PBE+D3(BJ) gives a sheet of Hf$_4$Se$_3$S$_5$ [No. 8] (2 layers) a calculated minimum direct energy gap of 0.748 eV.